Simulation summary

Within PET-OMat-S (machine-learned potential), ordered Mn₃Al₀.₅Ga₀.₅N in Fm3̄m is found to have a shear modulus (Hill average) of 79.93 GPa, a Young's modulus (Hill average) of 207.8 GPa, an elastic constant C11 of 302.5 GPa, an elastic constant C12 of 108.7 GPa, an elastic constant C44 of 70.25 GPa and a Poisson's ratio (Hill average) of 0.300.

ordered TaMo₀.₅W₀.₅N₂ in Amm2 was studied in PET-OMat-S (machine-learned potential), where its shear modulus (Hill average) equals 185.3 GPa, its Young's modulus (Hill average) equals 472.6 GPa, its highest zone-centre vibration of the computed cell equals 606.0 cm⁻¹, its energy of mixing from Mo3WN4 and Ta3WN4 in the P-6m2 structure equals -15.03 meV/atom, its Poisson's ratio (Hill average) equals 0.275 and its longitudinal speed of sound in a polycrystal equals 6.618 km/s.

BaMg₃Se₄ in Pm3̄m was studied in PET-OMAD-S (machine-learned potential), where its shear modulus (Hill average) equals 30.00 GPa, its Young's modulus (Hill average) equals 75.63 GPa, its highest zone-centre vibration of the computed cell equals 236.6 cm⁻¹, its Poisson's ratio (Hill average) equals 0.260, its longitudinal speed of sound in a polycrystal equals 4.644 km/s and its transverse speed of sound in a polycrystal equals 2.643 km/s.

BaAg₂SnS₂Se₂ in C2 was studied in PET-OMat-S+D3(BJ) (machine-learned potential), where its shear modulus (Hill average) equals 15.27 GPa, its Young's modulus (Hill average) equals 40.38 GPa, its Poisson's ratio (Hill average) equals 0.322, its longitudinal speed of sound in a polycrystal equals 3.247 km/s, its transverse speed of sound in a polycrystal equals 1.664 km/s and its elastic Debye temperature equals 187.1 K.

AgIn₂PSe₂ in I4̄m2 was studied in PET-OMat-S (machine-learned potential), where its shear modulus (Hill average) equals 18.92 GPa, its Young's modulus (Hill average) equals 50.22 GPa, its elastic constant C11 equals 79.59 GPa, its elastic constant C12 equals 25.63 GPa, its elastic constant C13 equals 39.90 GPa and its elastic constant C33 equals 64.70 GPa.

Within SevenNet-0 (machine-learned potential), RbScC₂O₆ in R3̄ is found to have a shear modulus (Hill average) of 20.48 GPa, a Young's modulus (Hill average) of 52.84 GPa, an elastic constant C11 of 124.2 GPa, an elastic constant C12 of 35.34 GPa, an elastic constant C13 of 28.00 GPa and an elastic constant C33 of 32.68 GPa.

Within EAM (force field), Ta3WCo2 in Fmm2 is found to have a shear modulus (Hill average) of 69.84 GPa, a Young's modulus (Hill average) of 187.3 GPa, a Poisson's ratio (Hill average) of 0.341, a longitudinal speed of sound in a polycrystal of 4.354 km/s, a transverse speed of sound in a polycrystal of 2.138 km/s and an elastic Debye temperature of 288.0 K.

Within DFT-r2SCAN, CuPt-ordered InAs₀.₅Sb₀.₅ is found to have a shear modulus (Hill average) of 24.66 GPa, a Young's modulus (Hill average) of 63.27 GPa, an elastic constant C11 of 85.11 GPa, an elastic constant C12 of 31.41 GPa, an elastic constant C13 of 27.34 GPa and an elastic constant C33 of 95.06 GPa.

Within DFT-r2SCAN, Ge₂SnTeS₃ in Cm (remark: doubtful: it relaxed to a cell whose proportions differ from the given one's by over 8%) is found to have a shear modulus (Hill average) of 11.90 GPa, a Young's modulus (Hill average) of 30.80 GPa, a highest zone-centre vibration of the computed cell of 288.4 cm⁻¹, a Poisson's ratio (Hill average) of 0.294, a longitudinal speed of sound in a polycrystal of 2.990 km/s and a transverse speed of sound in a polycrystal of 1.614 km/s.

Cu₆SnWSe₄S₄ in Imm2 was studied in DFT-PBEsol, where its shear modulus (Hill average) equals 23.17 GPa, its Young's modulus (Hill average) equals 61.65 GPa, its highest zone-centre vibration of the computed cell equals 424.0 cm⁻¹, its energy of mixing from Cu6SnWSe8 and Cu6SnWS8 in the F-43m structure equals 1.764 meV/atom, its Poisson's ratio (Hill average) equals 0.331 and its longitudinal speed of sound in a polycrystal equals 4.007 km/s.

Au8MnCu3 in C2/m was studied in SevenNet-0 (machine-learned potential), where its shear modulus (Hill average) equals 18.22 GPa, its Young's modulus (Hill average) equals 52.26 GPa, its highest zone-centre vibration of the computed cell equals 176.3 cm⁻¹, its Poisson's ratio (Hill average) equals 0.434, its longitudinal speed of sound in a polycrystal equals 3.183 km/s and its transverse speed of sound in a polycrystal equals 1.085 km/s.

ordered Mg₀.₂Cd₀.₂Hg₀.₆S in R3m was studied in PET-OMat-S (machine-learned potential), where its shear modulus (Hill average) equals 17.32 GPa, its Young's modulus (Hill average) equals 46.72 GPa, its elastic constant C11 equals 81.10 GPa, its elastic constant C12 equals 39.81 GPa, its elastic constant C13 equals 34.24 GPa and its elastic constant C33 equals 83.32 GPa.

Within PET-OMat-S (machine-learned potential), Mg4ZnSe5 in R3m is found to have a shear modulus (Hill average) of 16.68 GPa, a Young's modulus (Hill average) of 44.64 GPa, an elastic constant C11 of 72.70 GPa, an elastic constant C12 of 34.37 GPa, an elastic constant C13 of 29.82 GPa and an elastic constant C33 of 79.63 GPa.

Within SevenNet-l3i5 (machine-learned potential), YRu₂B₂ in I4/mmm is found to have a shear modulus (Hill average) of 47.25 GPa, a Young's modulus (Hill average) of 122.4 GPa, an elastic constant C11 of 177.2 GPa, an elastic constant C12 of 68.84 GPa, an elastic constant C13 of 61.10 GPa and an elastic constant C33 of 162.5 GPa.

Hf₃CN₂ in I4/mmm was studied in SevenNet-l3i5 (machine-learned potential), where its shear modulus (Hill average) equals 140.3 GPa, its Young's modulus (Hill average) equals 356.7 GPa, its elastic constant C11 equals 443.4 GPa, its elastic constant C12 equals 199.5 GPa, its elastic constant C13 equals 146.9 GPa and its elastic constant C33 equals 464.3 GPa.

InScGe₂O₇ in C2 was studied in MACE-MPA-0+D3(BJ) (machine-learned potential) (remark: doubtful: the cell is unstable against strain in DFT), where its shear modulus (Hill average) equals 48.77 GPa, its Young's modulus (Hill average) equals 130.9 GPa, its Poisson's ratio (Hill average) equals 0.342, its longitudinal speed of sound in a polycrystal equals 6.459 km/s, its transverse speed of sound in a polycrystal equals 3.167 km/s and its elastic Debye temperature equals 451.0 K.

CaRhGe₃ in I4mm was studied in PET-OMAD-S (machine-learned potential), where its shear modulus (Hill average) equals 20.37 GPa, its Young's modulus (Hill average) equals 56.78 GPa, its elastic constant C11 equals 98.42 GPa, its elastic constant C12 equals 79.53 GPa, its elastic constant C13 equals 80.27 GPa and its elastic constant C33 equals 133.5 GPa.

Within SevenNet-0 (machine-learned potential), Mg₂Cu₃As in R3̄m is found to have a shear modulus (Hill average) of 25.92 GPa, a Young's modulus (Hill average) of 71.25 GPa, an elastic constant C11 of 128.6 GPa, an elastic constant C12 of 75.11 GPa, an elastic constant C13 of 76.02 GPa and an elastic constant C33 of 141.9 GPa.

Within MACE-MPA-0 (machine-learned potential), CaH₄O₂BrCl in Cm (remark: doubtful) is found to have a shear modulus (Hill average) of 5.27 GPa, a Young's modulus (Hill average) of 14.61 GPa, a Poisson's ratio (Hill average) of 0.385, a longitudinal speed of sound in a polycrystal of 3.857 km/s, a transverse speed of sound in a polycrystal of 1.667 km/s and an elastic Debye temperature of 211.6 K.

MgLa₂SiO₆ in R3̄ was studied in DFT-PBEsol (remark: doubtful: two programs disagree under PBEsol), where its shear modulus (Hill average) equals 67.29 GPa, its Young's modulus (Hill average) equals 179.1 GPa, its elastic constant C12 equals 155.1 GPa, its Poisson's ratio (Hill average) equals 0.331, its longitudinal speed of sound in a polycrystal equals 6.412 km/s and its transverse speed of sound in a polycrystal equals 3.225 km/s.

Within PET-OMat-S (machine-learned potential), ordered GeS₀.₅Se₁.₅ in C2 is found to have a shear modulus (Hill average) of 10.03 GPa, a Young's modulus (Hill average) of 24.66 GPa, a Poisson's ratio (Hill average) of 0.229, a longitudinal speed of sound in a polycrystal of 2.683 km/s, a transverse speed of sound in a polycrystal of 1.590 km/s and an elastic Debye temperature of 170.9 K.

Within PET-OMAD-S (machine-learned potential), HfNi2Ga in Fm-3m is found to have a shear modulus (Hill average) of 35.95 GPa, a Young's modulus (Hill average) of 100.4 GPa, an elastic constant C11 of 196.7 GPa, an elastic constant C12 of 144.5 GPa, an elastic constant C44 of 44.53 GPa and a Poisson's ratio (Hill average) of 0.397.

InAl₂P₂As in Cm was studied in PET-OMAD-S (machine-learned potential), where its shear modulus (Hill average) equals 34.79 GPa, its Young's modulus (Hill average) equals 89.83 GPa, its Poisson's ratio (Hill average) equals 0.291, its Vickers hardness (empirical estimate) equals 5.253 GPa, its longitudinal speed of sound in a polycrystal equals 5.634 km/s and its transverse speed of sound in a polycrystal equals 3.059 km/s.

Within rev-vdW-DF2, SbAsSSe₂ in C2/m is found to have a shear modulus (Hill average) of 23.42 GPa, a Young's modulus (Hill average) of 58.20 GPa, a highest zone-centre vibration of the computed cell of 237.0 cm⁻¹ and a Poisson's ratio (Hill average) of 0.243.